Computed values

Sc₃Y₅O₄ (No. 5); r²SCAN+D3(BJ)-ATM; computed electronic band gap 0.0 eV
In4Sn3Pb (C222); HSE06; computed electronic band gap 0.0 eV
Y₂SiS (No. 123); LDA; computed electronic band gap 0.0 eV
NbTiSi₄C₆ (No. 25); HISS; computed electronic band gap 0.0 eV